Computed values

Q: What does PBEsol give for MnSbO4 (P2/c)?
A: The magnetic moment per atom is 0.66 μB per atom.

Q: What does MACE-MPA-0 (machine-learned potential) give for a neutral In vacancy (site 2 of 5) in Ag3In5Sn (Cm) (27-atom cell, from the pure elements)?
A: The formation enthalpy is 0.47 eV.

Task: estimate the SCAN+rVV10 result for Na substituting for Ca (NaCa) (site 2 of 2) in Ca2ScAgTe4 (P2/m) (1 in 8) (remark: doubtful: it includes the strain energy of another functional's geometry).
Answer: energy of substitution 2.02 eV

Q: What does rMS-RPBEl give for Ba2Sr3Pd (Immm)?
A: The N(E) within ~0.2 eV of EF is 0.948 states/eV per atom.